Computed values

r²SCAN gives a sheet of WMoS2Te2 a valence band maximum below the vacuum level of 5.24 eV.
PBEsol predicts that an atomically thin sheet of germanium(II) sulfide (fixed GeSe cell) has a valence band maximum below the vacuum level of 5.16 eV.
PBE predicts that a sheet of CdBr2 has a valence band maximum below the vacuum level of 7.29 eV.
LDA predicts that an atomically thin sheet of molybdenum(IV) sulfide (fixed MoSe2 cell) has a valence band maximum below the vacuum level of 5.95 eV.
r²SCAN predicts that a sheet of W2S3Se (+3% uniaxial strain along a shortest lattice vector) (remark: doubtful) has a valence band maximum below the vacuum level of 5.54 eV.
RPBE gives a sheet of HfS2 (+2% uniaxial strain along a shortest lattice vector, other dimensions held) a valence band maximum below the vacuum level of 6.44 eV.
MS2 predicts that a sheet of GeBi2Te4 (remark: doubtful) has a valence band maximum below the vacuum level of 4.76 eV.
PBEsol predicts that an atomically thin sheet of CrPCl (uniaxial ΔL/L_0 = +3% along the in-plane direction orthogonal to a shortest lattice vector) (remark: doubtful) has a valence band maximum below the vacuum level of 6.07 eV.
r²SCAN predicts that an atomically thin sheet of ordered InTe0.5Se0.5 (biaxial strain ε_∥ = +1%) has a valence band maximum below the vacuum level of 5.44 eV.
rSCAN gives an atomically thin sheet of Sn3S2Te3Se (remark: doubtful) a valence band maximum below the vacuum level of 5.79 eV.
optB88-vdW gives an atomically thin sheet of platinum ditelluride (biaxial strain ε_∥ = +4%) a valence band maximum below the vacuum level of 5.01 eV.
HSE06 predicts that an atomically thin sheet of tin(II) sulfide (+3.2% uniaxial strain along the shortest lattice vector) (remark: doubtful: the k-points may have missed a band edge, or a crossing of bands) has a valence band maximum below the vacuum level of 4.73 eV.